First-principles data

[HSE06] TlLaMo2O8 (#82): calculated least direct gap = 3.23 eV
[HSE06] NaAgSb2O6 (#146): calculated least direct gap = 2.59 eV
[HSE06] α-LiAlO2: calculated least direct gap = 8.57 eV, density = 3.43 g/cm³ [lab value: density 3.401 g/cm³ (α)]
[HSE06] GeSbAs (#62): calculated least direct gap = 0.46 eV
[PBE0] MgZn3Ti2O8 (#15): calculated least direct gap = 4.64 eV, density = 4.92 g/cm³
[HSE06] Ag2Ga2Se3S (#5): calculated least direct gap = 1.59 eV, density = 5.35 g/cm³, energy above competing phases = 3 meV/atom
[r2SCAN+rVV10] β-NaBH4 (#137): calculated least direct gap = 6.79 eV
[r2SCAN] MgBeIn2Te5 (#156): calculated least direct gap = 0.19 eV
[r2SCAN+rVV10] WTeBr4 (Cc): calculated least direct gap = 0.90 eV
[HSE06] CsInO (#160): calculated least direct gap = 2.09 eV
[HSE06] Ba2CdWO6 (#164): calculated least direct gap = 4.43 eV, density = 6.43 g/cm³, energy above competing phases = 202 meV/atom
[HSE06] NaGaGe2O6 (#15): calculated least direct gap = 5.05 eV
[r2SCAN+rVV10] Tl3(BH4)Br2 (#21): calculated least direct gap = 2.61 eV
[HSE06] Hg4As2ICl (#51): calculated least direct gap = 1.35 eV
[PBEsol] RbHTeO3 (#1): calculated least direct gap = 3.45 eV
[r2SCAN] CdI2-type PbI2: calculated least direct gap = 2.76 eV [lab value: band gap 2.34 eV (298 K)]